Calculated properties

* SiO2/GaN (polar faces), N atom (bonded to 1 Si at 1.69 Å and 3 Ga at 1.98 to 2.04 Å; bonded to the added Si; 1.5 Å into the GaN from the interface at the Ga face (0001) of GaN) at a Ga dangling bond (backed by three N) with Si in place of the Ga (charge +2; 1.3 Å into the GaN from the interface at the Ga face (0001) of GaN) in a stack: PBEsol ΔSCF on HSE06 geometries (remark: atoms' shifts narrowly missed their lab check; one small model of the interface) core-level N 1s binding-energy shift (relative to the mean line inside the GaN without the defect) 1.33 eV, initial-state part of the N 1s shift (relative to the mean line inside the GaN without the defect) 1.10 eV, final-state (screening) part of the N 1s shift (relative to the mean line inside the GaN without the defect) 0.23 eV
* SiO2/4H-SiC(11-20) structure after nitridation, N atom (bonded to 3 Si at 1.75 to 1.77 Å; 3.6 Å from the defect's centre; 0.9 Å into the 4H-SiC from the interface) at interstitial H (charge -1; 3.8 Å into the 4H-SiC from the interface) in a stack: HSE06 ΔSCF (remark: atoms' shifts narrowly missed their lab check; one small model of the interface) core-level N 1s binding-energy shift (relative to the same atom without the defect) -0.49 eV
* wurtzite GaN (P63mc), K on Ga's site, charge -2, atom: N with 3 Ga at 1.85 to 1.86 Å and 1 K at 2.41 Å, 2.4 Å from the defect: HSE06 ΔSCF on r2SCAN geometries (remark: such values missed their lab check) core-level N 1s binding-energy shift (relative to the perfect crystal) -2.13 eV
* (-111)-oriented monoclinic HfO2 after surface hydroxylation (2.3 × 10¹⁴ terminal and 2.3 × 10¹⁴ bridging OH groups/cm²), N atom (bonded to 2 C and Hf, and to Hf of the surface; one of 2 alike) of intact adsorbed Hf(NEtMe)4, adsorption density 0.76 nm⁻²: PBEsol ΔSCF on r2SCAN+rVV10 geometries (remark: not checked against measurements) core-level N 1s binding-energy shift (relative to N bonded to 2 C and Hf in gaseous Hf(NEtMe)4) -0.16 eV